DFT results

When AgZn₂InSe₄ [I4̄2m, #121] (carriers: electrons) is calculated with PBEsol, with HSE06's band energies, the acoustic phonon contribution to electron resistivity (to the nearest 5%) is 0.00 % and the m*_DOS (electrons, HSE06 bands) is 0.12 m_e. We ran PBEsol, with HSE06's band energies on ZnIn₂GeP₄ [I4̄2m, #121] (carriers: electrons) and found that its acoustic phonon contribution to electron resistivity (to the nearest 5%) is 5 % and its m*_DOS (electrons, HSE06 bands) is 0.19 m_e. We ran PBEsol, with HSE06's band energies on hexagonal GaTe (carriers: electrons) and found that its acoustic phonon contribution to electron resistivity (to the nearest 5%) is 20 %, its m*_DOS (electrons, HSE06 bands) is 0.60 m_e and its valley factor for conduction electrons is 3.1. When AgI [P63mc] is calculated with PBEsol, with HSE06's band energies, the acoustic phonon contribution to electron resistivity (to the nearest 5%) is 0.00 %, the τm (electrons) is 19 fs, the best-axis electron mobility from a full-matrix-element calculation is 180 cm² V⁻¹ s⁻¹, the magnitude of the Seebeck coefficient at an electron concentration of 10¹⁸ cm⁻³ in that model is 330 μV K⁻¹, the m*_DOS (electrons, HSE06 bands) is 0.25 m_e and the basal-plane electron mobility (tetragonal, trigonal or hexagonal crystal) is 99 cm² V⁻¹ s⁻¹. We ran PBEsol, with HSE06's band energies on ordered In₁.₅Ga₀.₅O₃ [R3, #146] (carriers: electrons) and found that its acoustic phonon contribution to electron resistivity (to the nearest 5%) is 5 % and its m*_DOS (electrons, HSE06 bands) is 0.22 m_e. When BaO [P6₃/mmc, #194] (carriers: electrons) is calculated with PBEsol, with HSE06's band energies, the acoustic phonon contribution to electron resistivity (to the nearest 5%) is 0.00 % and the m*_DOS (electrons, HSE06 bands) is 0.42 m_e. We ran PBEsol, with HSE06's band energies on BaMg₂BiSb [P3m1, #156] (carriers: electrons) and found that its acoustic phonon contribution to electron resistivity (to the nearest 5%) is 10 % and its m*_DOS (electrons, HSE06 bands) is 1.23 m_e. We ran PBEsol, with HSE06's band energies on TmBiO₃ [R3̄, #148] (carriers: electrons) and found that its acoustic phonon contribution to electron resistivity (to the nearest 5%) is 5 % and its m*_DOS (electrons, HSE06 bands) is 0.85 m_e. When ordered ZnGe₀.₅Si₀.₅As₂ [I4̄, #82] (carriers: electrons) is calculated with PBEsol, with HSE06's band energies, the acoustic phonon contribution to electron resistivity (to the nearest 5%) is 5 % and the m*_DOS (electrons, HSE06 bands) is 0.32 m_e. We ran PBEsol, with HSE06's band energies on SmBiO₃ [R3̄, #148] (carriers: electrons) and found that its acoustic phonon contribution to electron resistivity (to the nearest 5%) is 5 % and its m*_DOS (electrons, HSE06 bands) is 0.74 m_e. We ran PBEsol, with HSE06's band energies on CdZn3Te4 [I-42m] (carriers: electrons) and found that its acoustic phonon contribution to electron resistivity (to the nearest 5%) is 5 % and its m*_DOS (electrons, HSE06 bands) is 0.11 m_e. We ran PBEsol, with HSE06's band energies on InGeSe [P3̄m1, #164] (carriers: electrons) and found that its acoustic phonon contribution to electron resistivity (to the nearest 5%) is 5 % and its m*_DOS (electrons, HSE06 bands) is 0.09 m_e. When delafossite AgInO₂ is calculated with PBEsol, with HSE06's band energies, the acoustic phonon contribution to electron resistivity (to the nearest 5%) is 0.00 %, the τm (electrons) is 73 fs, the best-axis electron mobility from a full-matrix-element calculation is 470 cm² V⁻¹ s⁻¹, the magnitude of the Seebeck coefficient at an electron concentration of 10¹⁸ cm⁻³ in that model is 300 μV K⁻¹, the m*_DOS (electrons, HSE06 bands) is 0.33 m_e and the basal-plane electron mobility (tetragonal, trigonal or hexagonal crystal) is 330 cm² V⁻¹ s⁻¹.